Computed values

Crystal & Space group & System & Functional & Calculated E$_g$ (LDA) [eV] \\
\hline
Be$_2$B$_6$O$_{11}$ & P$\bar{1}$ & compare: mixture & DFT (LDA) & 7.15 \\